DFT results

| crystal | space group | functional | remark | top zone-centre optical mode [cm^-1] |
|---|---|---|---|---|
| tetragonal AgRuNi2C | No. 123 | MACE-MPA-0 (machine-learned potential) | without LO-TO splitting | 527 |
| NpCuAsO | P4/nmm | MACE-MPA-0 (machine-learned potential) | without LO-TO splitting | 386 |